Simulation summary

HISS gives neutral Fe(Al) in cubic MnFeAl2 in Fm-3m (supercell of 32 atoms) (remark: doubtful) a total spin moment m_s of the cell of 52.24 μ_B.